Task: estimate the r2SCAN result for HfPd (Pm-3m).
Answer: distance between the nearest hafnium and palladium atoms 2.87 Å

Q: What does r2SCAN give for AlInAu6 (C2/m, No. 12)?
A: The distance between the nearest gold and aluminum atoms is 2.60 Å and the distance between the nearest gold and indium atoms is 2.89 Å.